cleavage of the Si–C bond of Si(OSiH$_{3}$)(OH)$_{2}$–CH$_{3}$, a molecular model of a low-κ organosilicate dielectric, by a pair of HF molecules in water, 3 further explicit waters, etchant at 1 mol/L, its parts already together, a second alternative to the lowest path found, dissociative path
functional: ωB97M-V/C-PCM//B3LYP-D4
remark: this method missed its lab check; rough, as a constrained structure stands in for a saddle
Gibbs energy barrier at 25 °C (largest rise from the reactants or any minimum reached first): 179.5 kJ/mol

amorphous In$_{2}$O$_{3}$ (a-In$_{2}$O$_{3}$), O atom (bonded to 4 In at 2.16 to 2.24 Å), quenched, defect-free, sample ID 7
functional: HSE06 on r2SCAN geometries
remark: such values missed their lab check; a learned potential made the glass
quadrupole coupling C_Q of ¹⁷O: 3.16 MHz

bilayer of H-MoSeTe (Te-Mo-Se from the bottom) on H-MoSeTe (Se-Mo-Te from the bottom) in AbA BcB stacking, stacking sequence read from the bottom up, capital letters denote anions
functional: optB86b-vdW
remark: not checked against measurements
electrostatic potential step (vacuum above minus below): -31.5 mV
interlayer shear mode of rigid layers: 15.6 cm-1
interlayer breathing mode of rigid layers: 25.5 cm-1
splitting of the top two valence bands at K: 45 meV
mean electrostatic potential at the upper layer's atoms minus the lower's: -27.8 mV

Zn$_{2}$SnO$_{4}$ [P4$_{1}$22], B replacing Sn (BSn)
functional: r2SCAN with HSE06 band edges + a polaron self-interaction correction
remark: the host's gap may be too narrow; the carriers probably lie mostly on the host's atoms; this method missed its lab check
transition level above valence band (0/-1): 1.45 eV
transition level below conduction band (0/-1): 1.82 eV

surface reaction acac* → CH$_{3}$C(O)CHC(CH$_{2}$)O* + H* on Ni$_{2}$Al$_{3}$(10-11), Al termination, acac: acetylacetonate
functional: rev-vdW-DF2
remark: not checked against measurements
reaction energy (each species adsorbed separately): -0.67 eV

hydroxylated m-HfO$_{2}$(-111) with 2.3 terminal OH, 2.3 bridging OH and 2.3 H$_{2}$O per nm², surface O atom (bonded to H and Hf, and to Ru of the adsorbate; accepting an H bond from O; level with the adsorbate-free surface's top heavy atom) beside intact adsorbed RuO4, 0.76 nm⁻² coverage
functional: r2SCAN+rVV10
remark: a bond of the surface opens
bond length O-H: 0.96 Å
bond length O-Hf: 2.25 Å
bond length O-Ru (to the adsorbate): 2.28 Å
hydrogen-bond length from H to its acceptor (accepted from O): 1.54 Å

aqueous cleavage of the Ge-Ge bond of GeH-Ge at a corner of a ten-atom cage cut from germanium and capped with H, as on a (111) face (a cluster model of germanium) by HF, 3 extra explicit H2O, [etchant] = 1 M, dissociative mechanism
functional: r2SCAN-D4/SMD//B3LYP-D4
remark: this method missed its lab check; ωB97M-V's barriers for Ge and SiGe are far above those from measured etch rates
Gibbs energy barrier at 25 °C (largest rise from the reactants or any minimum reached first): 169.1 kJ/mol
log10 of the Eyring rate per bond in s⁻¹ (25 °C, 1 mol/L of etchant): -16.8

amorphous Ga-Zn oxide (Ga:Zn = 5:1), Ga atom (bonded to 5 O; to 4 O without the defect; 3.77 Å from the defect) at an O vacancy (charge 0; the missing O was bonded to 2 Ga and 1 Zn; nearest metals Ga at 1.3 Å, Zn at 1.8 Å, Ga at 2.4 Å, Ga at 2.9 Å and Zn at 3.5 Å)
functional: DFT (r2SCAN)
remark: such values missed their lab check; a learned potential made the glass
quadrupole coupling C_Q of ⁷¹Ga: 14.2 MHz
field-gradient asymmetry η: 0.84

I-substituted In$_{2}$O$_{3}$ (Ia-3, 4.17% of the O sublattice, dopant concentration 1.9×10²¹ cm⁻³), neutral dopants in a periodic supercell, undoped r2SCAN lattice parameters, without SOC
functional: HSE06 on r2SCAN geometries
remark: not checked against measurements
shift on doping of the lowest level into which the valence band edge splits: -0.189 eV
spectral weight of the lowest level into which the valence band edge splits: 16 %
shift on doping of the second-lowest level into which the valence band edge splits: -0.038 eV
spectral weight of the second-lowest level into which the valence band edge splits: 53 %

the reaction SiH2I2* → SiH2I* + I* on Si-terminated MnP-type RhSi(011) (axes b < a < c) precovered with 4.4 CH2CHCH2 per nm², 1.58 nm² cell
functional: r2SCAN+rVV10//rev-vdW-DF2
remark: not checked against measurements; the layer rearranges into a higher form than its reference, and a lower one may exist
reaction energy (each species adsorbed separately): -0.58 eV

OH/H-terminated Ge(100)-(2×1) (one of each per dimer, all OH on the same side of the dimer row), Hf atom (in C11H24HfN3; bonded to 3 N and 5 C, and to O of the surface) of reacted HfCp(NMe2)3 (turned into C11H24HfN3 (with H from the slab, on O)), 0.78 nm⁻² coverage
functional: r2SCAN ΔSCF on r2SCAN+rVV10 geometries
remark: its lab check passed, but had no case like this; its calibration, in a metal, may not carry over; other products may be lower; less sure for a transition metal in a compound
core-level Hf 4f7/2 binding energy (from the vacuum level of the adsorbate-free surface, calibrated to one measured line): 20.18 eV

gas-phase silylation reaction SiH$_{2}$I$_{2}$ + Si$_{2}$Cl$_{6}$ → SiH$_{2}$ISiCl$_{3}$ + SiCl$_{3}$I
functional: transition-state theory with Eckart tunneling on r2SCAN-D4//ωB97X-D3(BJ)
remark: not checked against measurements; a lower saddle may exist
log10 of the rate constant in cm³ molecule⁻¹ s⁻¹ (100 °C, high-pressure limit): -56.5
log10 of the rate constant in cm³ molecule⁻¹ s⁻¹ (200 °C, high-pressure limit): -47.8
log10 of the rate constant in cm³ molecule⁻¹ s⁻¹ (300 °C, high-pressure limit): -42.1
log10 of the rate constant in cm³ molecule⁻¹ s⁻¹ (400 °C, high-pressure limit): -38.1

ScAl$_{7}$N$_{8}$ [Cm], Au at an interstitial site ($\mathrm{Au_{i}}$), ordered phase of the alloy
functional: G₀W₀@r2SCAN + r2SCAN relaxation energies
remark: a lower state may be missing; spin-orbit coupling matters here, and is left out; less sure for a partly filled d or f shell; the host's gap may be too narrow; not converged with the cell's size; not checked against measurements
transition level above valence band (+1/-1): 4.18 eV

monoclinic ZrO2 [P21/c], Ga on Zr's site next to Sc on Zr's site, charge -1, spin 1/2, about C1 symmetry, nucleus: O with 3 Zr at 2.05 to 2.20 Å, 2.73 Å from the atom with the most spin
functional: hybrid DFT (HSE06)
remark: this charge is never the stable one
principal ¹⁷O hyperfine value (smallest in size): -2.14 MHz
principal ¹⁷O hyperfine value (middle in size): -2.49 MHz
principal ¹⁷O hyperfine value (largest in size): -24.9 MHz
core-polarization part of the isotropic ¹⁷O hyperfine coupling: 6.22 MHz

α-Al2O3 [R-3c], Ag on Al's site, charge +1, spin 1/2, about C1 symmetry
functional: PBEsol on HSE06 geometries
net spin on all the Ag atoms: 0.32 electrons
net spin on all the Al atoms: 0.00 electrons
net spin on all the O atoms: 0.67 electrons

rock salt ZnO with Ti on 4.17% of the cation sites and compensating vacancies on 4.17% of the cation sites, stress-free, one quasi-random Zn44Ti2O48 cell
functional: r2SCAN+rVV10
remark: not checked against measurements
lattice constant a: 4.247 Å

a-SiO$_{2}$ (4.1 OH/nm²), O atom (in C3H9OSi; bonded to C and Si; accepting an H bond from O) of the adsorbed product of the step O-H* + SiHMe(OEt)2 → O-SiHMe(OEt)* + EtOH, 0.69 nm⁻² coverage
functional: PBEsol ΔSCF on r2SCAN+rVV10 geometries
remark: not checked against measurements; one small patch, and a learned potential made the glass; the surface is metastable, as it has a lower form; the product may have lower forms
core-level O 1s binding-energy shift (relative to O bonded to C and Si in gaseous SiHMe(OEt)2): 0.46 eV

V,N-codoped t-ZrO$_{2}$ (P42/nmc) with 6.25% V on the cation sublattice and 3.12% N on the anion sublattice, fully relaxed, single Zr$_{30}$V$_{2}$O$_{62}$N$_{2}$ SQS
functional: r2SCAN+rVV10
density: 5.961 g/cm³
effective polar phonon frequency: 224 cm-1

Ni [Fm-3m], isolated [100] wire in vacuum, 0.59 nm in diameter,, temperature 300 K, axial current flow, 9 atoms in the 1D unit cell
functional: DFT (PBEsol)
remark: not checked against measurements; very sensitive to the Fermi level
ballistic conductance (Fermi level shifted by -0.2 eV): 3.82 G₀
ballistic conductance (Fermi level shifted by -0.1 eV): 3.56 G₀
ballistic conductance (Fermi level shifted by +0.1 eV): 6.37 G₀
ballistic conductance (Fermi level shifted by +0.2 eV): 5.43 G₀

MgF$_{2}$ surface with (110) orientation, ligand transfer F* + SiCl4 → Cl* + SiFCl3, which hands Cl to a top Mg atom (originally bonded to 5 F), A = 1.58 nm² per surface cell
functional: rev-vdW-DF2//r2SCAN+rVV10
remark: not checked against measurements
energy of the most strongly bound state found (relative to the separated reactants): -0.82 eV

the aqueous cleavage of the Ga-N bond of GaF2(H2O)-NHGa(OH)2(H2O) (a cluster model of GaN) by H3PO4, 3 further explicit waters, etchant at 1 mol/L, a path on which the metal first binds the new group
functional: r2SCAN-D4/SMD//B3LYP-D4
remark: this method missed its lab check; the change with temperature is unreliable; the metal has fewer neighbors than in many solids, so may react far more easily than its film; the metal may hold too few waters; ωB97M-V's barriers on metals are below measured ones; forms with a further bridge, which can be much lower, were left out
log10 of the Eyring rate per bond in s⁻¹ (80 °C, 1 mol/L of etchant): 3.1
log10 of the Eyring rate per bond in s⁻¹ (160 °C, 1 mol/L of etchant): 4.9

Au [Fm-3m], bound vacancy–carbon pair, C in 5-fold Au coordination
functional: DFT (r2SCAN)
remark: rough, from a coarse k-mesh
relaxation volume: 2.8 Å³

the gas-phase protolysis Rh(EtCp)(CO)2 + CH3CH2OH → Rh(CH3CH2O)(CO)2 + EtCpH, EtCpH: 1-ethylcyclopentadiene
functional: transition-state theory with Eckart tunneling on ωB97M-V//ωB97X-D3(BJ)
remark: this method missed its lab check on rates
log10 of the reaction probability per collision (100 °C, high-pressure limit): -20.9
log10 of the reaction probability per collision (200 °C, high-pressure limit): -17.5
log10 of the reaction probability per collision (300 °C, high-pressure limit): -15.5
log10 of the reaction probability per collision (400 °C, high-pressure limit): -14.1

Mg-doped Si (Fd-3m, 3.9×10²⁰ cm⁻³, 0.781 at.% substitutional Mg), periodic dopants in the neutral charge state, lattice vectors of the r2SCAN-relaxed undoped host
functional: DFT (r2SCAN)
remark: not checked against measurements
calculated change in the band gap from the dopants' lattice strain alone: 0.007 eV

a free-standing (100) film of 4 cation layers cut from cubic (fluorite, Fm-3m) CeO2, bare
functional: r2SCAN+rVV10
remark: not checked against measurements
mean bond length of O bound to 2 cations (at the surface): 2.17 Å
mean Bader charge of O bound to 2 cations (at the surface): -1.12 e
mean bond length of O bound to 4 cations (at the surface): 2.37 Å
mean Bader charge of O bound to 4 cations (at the surface): -1.22 e

CH$_{3}$CHCH(ads) → CH$_{3}$CCH(ads) + H(ads) on Ti$_{5}$Si$_{3}$(0001) with mixed Si/Ti termination
functional: optB88-vdW//rev-vdW-DF2
remark: the same calculation in rev-vdW-DF2 missed its lab check; the program warned about an electronic state; no saddle, as the path falls straight to the products
energy of the proposed path's top above the adsorbed reactant: 0.02 eV

gas-phase protolysis Pt(CH3)2(cod) + HN(CH3)2 → Pt(N(CH3)2)(CH3)(cod) + CH4, cod: 1,5-cyclooctadiene
functional: PW6B95-D3(BJ)//ωB97X-D3(BJ)
remark: the same calculation in ωB97M-V missed its lab check on activation energies
activation enthalpy at 298 K (from separated reactants, singlet path): 153.8 kJ/mol

amorphous 2:3:1 indium-gallium-zinc oxide, O atom (bonded to 1 In and 2 Ga at 1.83 to 2.04 Å), quenched, defect-free, sample ID 6
functional: DFT (r2SCAN)
remark: such values missed their lab check; a learned potential made the glass
quadrupole coupling C_Q of ¹⁷O: 4.58 MHz
field-gradient asymmetry η: 0.63

Zn-doped zinc-blende BeO (25% of cations replaced), fully relaxed, single Be$_{36}$Zn$_{12}$O$_{48}$ SQS
functional: DFT (r2SCAN)
remark: the same calculation in HSE06 missed its lab check
calculated band gap (counting any defect levels): 4.45 eV

the aqueous cleavage of the Si-O bond of Si(OH)2F-OH by acid hydrolysis with H3O⁺, 3 further explicit waters, etchant at 1 mol/L, associative path
functional: ωB97M-V/SMD//B3LYP-D4
remark: this method missed its lab check; in ωB97M-V/SMD it lies below a neighboring minimum, so is no barrier from that side; probably too high, as the hydronium must stay beside the bond
Gibbs energy of the first transition state relative to the separated reactants (Si-O forms, 25 °C): 60.0 kJ/mol
Gibbs energy of the second transition state relative to the separated reactants (H transfer, 25 °C): 58.1 kJ/mol
Gibbs energy of the third transition state relative to the separated reactants (H transfer, 25 °C): 59.5 kJ/mol

InP [F-43m], N on P's site at the P core of the 90° Shockley partial, Burgers vector 1/6⟨112⟩, line along ⟨110⟩, glide plane (111), core structure: glide set, with the double-period reconstruction, one defect per 16.7 Å of line
functional: DFT (r2SCAN)
distance from N to its nearest atom (in the bulk, charge 0): 2.25 Å
Löwdin charge of N (in the bulk, charge 0): -0.81 e
relaxation volume (in the bulk, charge 0): -25.2 Å³

surface step Si$_{2}$H$_{6}$* + F* → SiH$_{3}$SiH$_{2}$* + HF* on the Si-terminated (112) surface of tetragonal MoSi$_{2}$ with 14.5 pre-adsorbed F per nm², lateral cell area: 1.24 nm²
functional: rev-vdW-DF2
remark: not checked against measurements; the surface itself rearranges; the layer rearranges into a lower form than its reference; an adsorbed state may be short-lived; the layer rearranges into a higher form than its reference, and a lower one may exist; the layer has a lower arrangement that the search missed; may include a further rebuilding of the surface
reaction energy (each species adsorbed separately): 1.28 eV